DFT results

r²SCAN gives GaAlZn4O7 [P63/mmc, no. 194] (under biaxial strain of +1.5% in the (0001) plane) a calculated smallest direct gap of 1.775 eV. r²SCAN+D3(BJ) gives C14H4S12 [P-1, no. 2] (under 6 GPa pressure) a calculated smallest direct gap of 0.707 eV. HSE predicts that PbGe2Se2Te [P3m1, no. 156] has a calculated smallest direct gap of 0.977 eV. B1WC predicts that TaYMgBaO6 [F-43m, no. 216] (constrained to the BaMgLaTaO6 lattice) has a calculated smallest direct gap of 4.363 eV.